Within r2SCAN-D4/SMD//B3LYP-D4, the wet-etch step in which HCl in water breaks the Al-N bond of the AlN cluster model Al(OH)2(H2O)-NHAl(OH)2(H2O) (3 further explicit waters, etchant at 1 mol/L, its parts already together, direct path with no adduct) (remark: this method missed its lab check; the change with temperature is unreliable; the metal has fewer neighbors than in many solids, so may react far more easily than its film; the metal may hold too few waters; ωB97M-V's barriers on metals are below measured ones; forms with a further bridge, which can be much lower, were left out) is found to have a decadic logarithm of the Eyring–Polanyi rate per bond in s⁻¹ at 80 °C with the pre-formed etchant complex at 1 mol dm⁻³ of 4.2.
Within PBE0-D3(BJ)/SMD//B3LYP-D4, the aqueous cleavage of the Mo-O bond of MoO2(OH)-OMoO2OH (a cluster model of MoO3) by H3PO4 (1 further explicit water, etchant at 1 mol/L, a path on which the metal first binds the new group) (remark: this method missed its lab check; the change with temperature is unreliable; the metal has fewer neighbors than in many solids, so may react far more easily than its film; the metal may hold too few waters; ωB97M-V's barriers on metals are below measured ones; forms with a further bridge, which can be much lower, were left out) is found to have a log10 of the Eyring rate constant per bond (s⁻¹) at 80 °C and 1 M etchant of 9.2 and a log10 of the Eyring rate constant per bond (s⁻¹) at 160 °C and 1 M etchant of 8.1.
Within r2SCAN-D4/SMD//B3LYP-D4, the attack of aqueous F⁻, accompanied by NH4⁺, that breaks the Si–Si bond of the Si cluster model SiH(OH)2-SiH3 (3 further explicit waters, etchant at 1 mol/L, its parts already together, associative path) (remark: this method missed its lab check; the change with temperature is unreliable) is found to have a decadic logarithm of the Eyring–Polanyi rate per bond in s⁻¹ at 80 °C with the pre-formed etchant complex at 1 mol dm⁻³ of 4.4.
Within r2SCAN-D4/SMD//B3LYP-D4, the aqueous cleavage of the Si-O bond of Si(OH)2-O in the ring Si(OH)2O(SiH2O)4 (a cluster model of SiO2) by H2PO4⁻ (3 further explicit waters, etchant at 1 mol/L, associative path) (remark: this method missed its lab check; the change with temperature is unreliable) is found to have a log10 of the Eyring rate constant per bond (s⁻¹) at 80 °C and 1 M etchant of 4.7 and a log10 of the Eyring rate constant per bond (s⁻¹) at 160 °C and 1 M etchant of 4.2.